Compound  Symmetry  System  Functional  Surface energy [J/m²]
Sr<sub>2</sub>Ni<sub>9</sub>Ge  Cmmm  (111)-oriented surface  DFT-r2SCAN  1.53
Ba3Ti3O6(BO3)2  P-62m  (0001) surface  DFT-r2SCAN  0.93
La<sub>2</sub>Cu<sub>5</sub>Ga<sub>3</sub>  Ibam  (100)-oriented surface  DFT-r2SCAN  1.23
vacancy-ordered double perovskite rubidium hexabromopalladate  Fm-3m  (210)-oriented surface  r²SCAN+rVV10  0.28